{"formula": "gas-phase reaction Ir(dmae)3 → Ir(dmae)2 + dmae", "case": "dmae: 2-dimethylaminoethoxo", "xc": "PBE0-D3(BJ)", "Ir-O distance to the leaving ligand in the reactant [Å]": 1.997, "Ir-N distance to the leaving ligand in the reactant [Å]": 2.219, "total Wiberg-Mayer bond order to the leaving ligand": 0.90, "Bader charge on the leaving ligand in the reactant [e]": -0.43, "electronic dissociation energy to unrelaxed fragments [kJ/mol]": 499}
{"formula": "gas-phase reaction Ir(thd)(C2H4)2 → Ir(C2H4)2 + thd", "case": "thd: 2,2,6,6-tetramethyl-3,5-heptanedionato", "xc": "PBE0-D3(BJ)", "Ir-O distance to the leaving ligand in the reactant [Å]": 2.026, "total Wiberg-Mayer bond order to the leaving ligand": 0.75, "Bader charge on the leaving ligand in the reactant [e]": -0.59, "electronic dissociation energy to unrelaxed fragments [kJ/mol]": 572}
{"formula": "gas-phase reaction Ir(acac)(CO)2 → Ir(CO)2 + acac", "case": "acac: acetylacetonato", "xc": "PBE0-D3(BJ)", "Ir-O distance to the leaving ligand in the reactant [Å]": 2.024, "total Wiberg-Mayer bond order to the leaving ligand": 0.68, "Bader charge on the leaving ligand in the reactant [e]": -0.58, "electronic dissociation energy to unrelaxed fragments [kJ/mol]": 595}
{"formula": "gas-phase reaction Ir(hfac)(cod) → Ir(cod) + hfac", "case": "cod: 1,5-cyclooctadiene, hfac: hexafluoroacetylacetonato", "xc": "PBE0-D3(BJ)", "Ir-O distance to the leaving ligand in the reactant [Å]": 2.050, "total Wiberg-Mayer bond order to the leaving ligand": 0.70, "Bader charge on the leaving ligand in the reactant [e]": -0.69, "electronic dissociation energy to unrelaxed fragments [kJ/mol]": 583}